DFT results

When the $\mathrm{C_{Si}}$–$\mathrm{Al_{Si}}$ center in quartz (O$_{2}$Si) (P3$_{2}$21) (q = 0, point group C1) is calculated with HSE06 at r²SCAN's lattice, the minimum C-O bond distance at the defect site is 1.236 angstrom. When an O atom (bonded to 3 In and 1 Zn; 3.25 Å from the defect) at an O vacancy (charge +2; the missing O was bonded to 2 In, 1 Ga and 1 Zn; nearest metals Ga at 2.1 Å, In at 2.4 Å, Zn at 2.6 Å, In at 2.8 Å and Zn at 3.2 Å) in InGaZnO$_{4}$ in the amorphous state is calculated with HSE06 on r²SCAN geometries (remark: such values missed their lab check; a learned potential made the glass; includes a lasting rearrangement of the glass), the ¹⁷O NMR quadrupolar coupling parameter C_Q is -3.01 MHz.